First-principles data

Rb$_{2}$SrO$_{2}$ (space group P-3m1)
functional: r2SCAN
bulk modulus: 11 GPa

BaCaO2 (space group P63/mmc)
functional: HSE06
bulk modulus: 90 GPa

Ti3Nb3Au2 (space group R32)
functional: PET-MAD-S 1.6 (machine-learned potential)
bulk modulus: 157 GPa

YScN2 (space group Pmmn)
functional: PBEsol
bulk modulus: 188 GPa

TiAl$_{2}$Si (space group I4/mmm)
functional: SevenNet-l3i5 (machine-learned potential)
bulk modulus: 108 GPa

VCo$_{3}$Te$_{4}$ (space group P-43m)
functional: PBEsol
bulk modulus: 56 GPa

Li4CaSb2 (space group R-3m)
functional: PBEsol
bulk modulus: 34 GPa

Rb$_{3}$HCl$_{2}$ (space group P-3m1)
functional: PET-MAD-S 1.6+D3(BJ) (machine-learned potential)
bulk modulus: 15 GPa

Mg3Y3CuSi2 (space group P-62m)
functional: PET-OMat-S (machine-learned potential)
bulk modulus: 69 GPa

Sr$_{3}$Ga$_{2}$O$_{6}$ (space group I4/mmm)
functional: PBEsol
bulk modulus: 122 GPa

CsAg2RhCl6 (space group R-3)
functional: PBEsol
bulk modulus: 18 GPa

Cu$_{2}$Ag$_{2}$Zn (space group I4/mmm)
functional: PBEsol
bulk modulus: 133 GPa